According to r2SCAN+rVV10, a-N₄₉Si₄₆B₅ (mass density 2.811 g cm⁻³) (remark: a learned potential made the glass) has a hydrostatic pressure of -2.8 GPa.